First-principles data

When CoSn2Si2 (P-4m2) is calculated with DFT-r2SCAN, the density is 6.44 g/cm³, the energy above competing phases is 356 meV/atom, the cohesive energy is 4.00 eV/atom and the states at Fermi level is 0.39 per eV per atom.

We ran r2SCAN+U on Be2CoAl3O8 (P21/c) (no spin) and found that its density is 4.17 g/cm³.

We ran r2SCAN+U on NiCr3O6 (P21) and found that its density is 5.11 g/cm³ and its energy above competing phases is 113 meV/atom.

When Fe2SnGe (P-3m1) is calculated with DFT-r2SCAN, the density is 6.38 g/cm³, the energy above competing phases is 74 meV/atom, the cohesive energy is 4.09 eV/atom and the states at Fermi level is 0.39 per eV per atom.

We ran DFT-r2SCAN on OsNbO4 (Pnc2) and found that its density is 8.80 g/cm³ and its cohesive energy is 6.33 eV/atom.

We ran r2SCAN+rVV10 on ZnSnSb2 (I-42d) and found that its density is 5.71 g/cm³, its energy above competing phases is -41 meV/atom and its cohesive energy is 2.74 eV/atom. In experiments on it, the density is 5.752 g/cm³ (chalcopyrite, X-ray).

When V4CrGa3 (P4/mmm) is calculated with DFT-r2SCAN, the density is 6.74 g/cm³, the energy above competing phases is 119 meV/atom, the cohesive energy is 3.97 eV/atom and the states at Fermi level is 0.42 per eV per atom.

When CuInGe2P4 (I-42m) is calculated with r2SCAN+rVV10, the density is 4.55 g/cm³, the energy above competing phases is 39 meV/atom, the cohesive energy is 3.79 eV/atom and the states at Fermi level is 0.02 per eV per atom.